We ran PET-MAD-S 1.6 (machine-learned potential) on tetragonal RaAgPoF (space group P4/nmm) and found that its cell volume per atom is 28.6 Å³/atom.